Calculated properties

| formula | space group | system | theory | remark | Seebeck coefficient at 900 K (doping 1e+18 per cm³) [μV/K] | Seebeck coefficient at 900 K (doping 1e+19 per cm³) [μV/K] | Seebeck coefficient at 900 K (doping 1e+20 per cm³) [μV/K] | Seebeck coefficient at 900 K (doping 1e+21 per cm³) [μV/K] |
|---|---|---|---|---|---|---|---|---|
| SnAgTm | P6₃mc | n-type carriers | r2SCAN with spin–orbit coupling | The undoped crystal's own electrons and holes change the coefficient by 10 μV/K or more up to 10²¹ per cm³ at 300 K, up to 10²¹ at 600 K and up to 10²¹ at 900 K, and the second set's often at heavier doping and lower temperature too. Those values hang on the overlap, and on giving electrons and holes the same relaxation time. r2SCAN can close a real gap. In the DFT code and without spin-orbit coupling, HSE06 gives these bands no gap | -31 | -32 | -33 | -35 |
| AlPtTa | F4̄3m | valence-band holes | HSE06 with spin–orbit coupling | - | 664 | 512 | 315 | 133 |
| Ag2GaAlTe4 | I-4 | holes | r2SCAN with spin–orbit coupling | - | 617 | 427 | 244 | 101 |
| LiAuF6 | R-3 | holes | HSE06 with spin–orbit coupling | The holes are so heavy that they may hop rather than move in bands, which the calculation assumes | 865 | 667 | 469 | 268 |
| rhombohedral double perovskite BiBa₂SbO₆ | - | n-type carriers | HSE06 with spin–orbit coupling | - | -646 | -448 | -258 | -105 |
| TmTlSe₂ | R3̄m | n-type carriers | r2SCAN with spin–orbit coupling | - | -736 | -546 | -349 | -166 |
| Ca₂BaP₂ | P3̄m1 | valence-band holes | HSE06 with spin–orbit coupling | - | 854 | 655 | 457 | 262 |
| VCaF₇ | P2₁/m | valence-band holes | r2SCAN with spin–orbit coupling | The holes are so heavy that they may hop rather than move in bands, which the calculation assumes | 880 | 681 | 483 | 285 |